First-principles data

According to ωB97M-V/SMD//B3LYP-D4, aqueous [BF3-F]⁻ (before reaction begins at the bond denoted by the dash) has a B(central)–F(leaving) Wiberg index of 0.71, a partial charge on the central B from IAO population analysis of 1.15 e, a q_IAO(leaving F) of -0.54 e, a HOMO level of -12.629 eV and a lowest unoccupied molecular orbital (LUMO) energy (state may be diffuse) of 0.812 eV.
At the r2SCAN+rVV10 level, polar orthorhombic (space group No. 29, Pca2_1) Hf0.5Zr0.5O2 containing V on 12.5% of cation sites and compensating cation-site vacancies on 3.12% of cation sites (unstressed, disorder represented by a single Zr14Hf13V4O64 quasirandom cell) (remark: not checked against measurements) shows a direction-averaged optical permittivity of 5.15.
According to r2SCAN meta-GGA, interstitial Mg in zinc-blende InP (F-43m) (charge +2) has a Mg–P distance to the 4 nearest P neighbors of 2.55 Å, a radial force constant k_r between Mg and each of its 4 nearest P neighbours of 3.1 eV/Å², a Mg–In distance to the 6 nearest In neighbors of 3.13 Å and a radial force constant k_r between Mg and each of its 6 nearest In neighbours of 1.7 eV/Å².
According to optB88-vdW//rev-vdW-DF2, the dissociation AlH(Me-amd)* → AlH* + Me-amd* on the Al/Ir-terminated IrAl(110) surface (Me-amd: N,N'-dimethylacetamidinate) (remark: this method puts whole depositions too far uphill; a bond is so stretched that an adsorbate may be little more than its pieces) has a reaction energy E_rxn, non-interacting separate adsorbates of 1.04 eV.
At the rev-vdW-DF2 level, an ordered monolayer of the silanetriol C7H10O3Si (O-H* + R-Si(OH)3 → O-Si(OH)2R* + H2O, R = benzyl) on low-cristobalite SiO2(101) with single (non-geminal) silanols at an areal density of 4.9 nm⁻² (2-molecule cell, 4.9 molecules/nm²) (remark: this kind of calculation missed its lab check; the silanes aren't cross-linked) shows a coating thickness t (highest atom of the surface before coating to highest atom of the monolayer, H ignored) of 6.8 Å.
According to r2SCAN-D4//ωB97X-D3(BJ), NH2⁻ formation from gaseous VO(NH2)2 by electron-induced ion-pair dissociation, leaving VO(NH2)⁺ (remark: not checked against measurements) has a thermodynamic threshold (T = 0 K) of 10.93 eV.
According to r2SCAN+rVV10, the reaction O-[C3H9Si]* + HfCl4 → O-HfCl3* + [C3H9Si]Cl at a full inhibitor layer of (dimethylamino)trimethylsilane (bound by SiMe3(NMe2) + H* → SiC3H9* + C2H7N; 2.8 per nm²), less one molecule per cell, on model native oxide of Cu: Cu2O(100), bridging OH coverage 5.6 per nm² (supercell area of 1.43 nm²) (remark: not checked against measurements) has an apparent barrier (transition state vs. separated reactants) of 0.30 eV, an activation barrier from the adsorbed state of 2.03 eV, an energy of the adsorbed products relative to the separated reactants of -0.56 eV and a reaction energy from the separated reactants to the separated products of -0.22 eV.
At the rev-vdW-DF2 level, the reaction Ni(iPr-amd)2* → Ni(CH3CH(CH2)NC(CH3)NCH(CH3)CH3)(iPr-amd)* + H* on Al/Ni-terminated NiAl(110) precovered with 12.2 Al per nm² (1.64 nm² cell, iPr-amd: N,N'-diisopropylacetamidinate) (remark: this method missed its lab check on clean surfaces' barriers; the surface itself rearranges) shows a transition-state energy relative to the gas-phase reactant of -2.23 eV.
At the GGA-PBEsol level, B1-phase GaN with Y occupying 16.7% of cation sites (unstressed, disorder represented by a single Ga40Y8N48 quasirandom cell) (remark: the same calculation in r2SCAN+rVV10 missed its lab check) shows an energy above the wurtzite phase of 585.2 meV per formula unit.
At the r2SCAN+rVV10//rev-vdW-DF2 level, Al(CH3)* on Mo(321) (A = 1.11 nm²) (remark: not checked against measurements) shows an E_f per adsorbate at 0.9 nm⁻² (average, referenced to Al(s), CH4(g) and H2(g)) of -1.28 eV, an E_f per adsorbate at 3.6 nm⁻² (average, referenced to Al(s), CH4(g) and H2(g)) of -1.25 eV, an E_f per adsorbate at 4.5 nm⁻² (average, referenced to Al(s), CH4(g) and H2(g)) of -1.21 eV, an E_f per adsorbate at 5.4 nm⁻² (average, referenced to Al(s), CH4(g) and H2(g)) of -1.17 eV, an E_f per adsorbate at 8.1 nm⁻² (average, referenced to Al(s), CH4(g) and H2(g)) of -1.09 eV and an E_f per adsorbate at 9.0 nm⁻² (average, referenced to Al(s), CH4(g) and H2(g)) of -0.97 eV.
According to r2SCAN on HSE06 geometries, the Al_i defect in c-Si (charge +2, spin 1/2, about Td symmetry, nucleus: Si with 4 Si at 2.36 to 2.43 Å and 1 Al at 2.48 Å, 2.48 Å from the atom with the most spin, mean of 4 alike) (remark: the isotropic part lacks core polarization) has an isotropic HFCC of ²⁹Si of -55.0 MHz and an anisotropic ²⁹Si hyperfine constant b (A∥ = a + 2b) of 1.11 MHz.
According to GGA-PBEsol, magnesium and silicon co-doped GaN, hexagonal BN-like polymorph with planarity enforced, 25% and 25% of cation sites respectively (unstressed, disorder represented by a single Ga24Mg12Si12N48 quasirandom cell) (remark: not checked against measurements) has an a-axis lattice parameter of 3.327 Å and a lattice parameter c of 4.434 Å.
According to transition-state theory on PBE0-D3(BJ) on r2SCAN+rVV10 geometries, one CH4 molecule in H-free amorphous silicon oxycarbide with 9 at.% C (Si42C10O64 model) (remark: not checked against measurements; the glass is a bond-switching model; uncertain by an order of magnitude or more; a real film may be far more permeable) has a common logarithm of the infinite-dilution permeability in mol m⁻¹ s⁻¹ Pa⁻¹ at T = 200 °C (median of 5 supercells) of -28.2, a common logarithm of the infinite-dilution permeability in mol m⁻¹ s⁻¹ Pa⁻¹ at T = 400 °C (median of 5 supercells) of -24.4 and a common logarithm of the infinite-dilution permeability in mol m⁻¹ s⁻¹ Pa⁻¹ at T = 900 °C (median of 5 supercells) of -20.3.
According to rev-vdW-DF2, CHCCHCCH on the Si-terminated PtSi(011) surface (axes b < a < c) has a closest C(ads)–Si(surf) contact of 1.90 Å, a closest C(ads)–Pt(surf) contact of 2.38 Å, a length of the C–H bond in the adsorbed state of 1.10 Å and a length of the longest C-C bond within the adsorbed species of 1.49 Å.
At the HISS level, Si dangling-bond defect of the N_2O≡Si type near the interface of Si4O5N2 on Si(001) (1.9 Å into the amorphous Si4O5N2 from interface 1, total charge +1, reaction: Si-H + H on an anion → bare Si + H2) (remark: one path at one site in one model; the bonds that change differ from those named; not checked against measurements) shows a reverse barrier of 1.20 eV.
At the GGA-PBEsol level, the band of the Si-H stretch of SiH2 bonded to two Ge (4 modes per cell) at the reacting site before the step H* + H* → H2(g) (with both atoms from the first of two neighbouring top atoms that aren't dimerised (SiH-H and SiH-H); each site atom also has an outer H) on H-covered Ge(001)-2×1, with its top layer of Si (simulation cell of 2.6 nm²) shows a mean bond distance of the stretching bonds of 1.506 Å.